Calculations on HMnOI (Pmc2_1) with r²SCAN yield a longest I bond length in the first coordination shell of 2.973 Å.